With r2SCAN+rVV10, we obtain for ML α-In2Se3 (at -4% biaxial strain, uniform polarization reversal at fixed lattice, starting with the fourfold metal below and sixfold above, s is the path length over all atoms) (remark: not checked against measurements) a height of the middle anion above the metals' mean at s = 5.47 Å of -0.38 Å.